Calculated properties

| crystal | symmetry | method | result |
|---|---|---|---|
| La₄Ir₂F | Fd3̄m, cubic | r²SCAN | elastic constant C11 77.1 GPa; elastic constant C12 41.3 GPa; elastic constant C44 21.5 GPa |
| RhIr₂ | P4/mmm, tetragonal | r²SCAN | density of states at the Fermi level 0.98 per eV per atom |
| DyPtGe | Pnma, orthorhombic | r²SCAN | small-sphere absorption in water over the 400–700 nm range 16 μm²/μm³; small-sphere absorption in water over the 700–1350 nm range 7.8 μm²/μm³ |
| HfNbRu2 | P4/mmm | r²SCAN | average Bader charge of Hf 1.56 e; average Bader charge of Nb 1.11 e; average Bader charge of Ru -1.34 e |
| HgPaCl₄ | Imma, orthorhombic | r²SCAN+rVV10 | 5d-projected electron count per Hg site in the occupied bands 10; mean energy of the filled mercury 5d states measured from the valence band edge -4.73 eV; 6d-projected electron count per Pa site in the occupied bands 2.0; 5f-projected electron count per Pa site in the occupied bands 1.8; mean energy of the filled protactinium 5f states measured from the valence band edge -1.53 eV; 3p-projected electron count per Cl site in the occupied bands 5.2 |
| Cu₃V(PO₄)₄ | Pm, monoclinic | r²SCAN | ratio of bulk to shear moduli (K/G) 1.32; longitudinal speed of sound 5.53 km/s; speed of sound (transverse waves) 3.39 km/s; average acoustic velocity 3.74 km/s; θD 499 K; minimum lattice contribution to the thermal conductivity 1.4 W m⁻¹ K⁻¹ |
| AuAs | P4₂/mmc, tetragonal | r²SCAN | colour parameter L* 75; redness (a*) -1; CIELAB b* 7; C* 7 |
| Na₂BeB₂O₅ | C2/c, monoclinic | r²SCAN | K0 64 GPa |